Simulation summary

[DFT-PBEsol] ordered AlP0.8Sb0.2 in R3m (remark: without LO-TO splitting): highest optical phonon frequency at Γ = 442 1/cm
[DFT (r2SCAN)] SnLa3O in Pm-3m (remark: without LO-TO splitting): highest optical phonon frequency at Γ = 346 1/cm
[DFT-PBEsol] In4B2As3Sb3 in P3m1 (remark: without LO-TO splitting): highest optical phonon frequency at Γ = 606 1/cm
[DFT (r2SCAN)] stannite HgCu2GeTe4 (remark: without LO-TO splitting): highest optical phonon frequency at Γ = 222 1/cm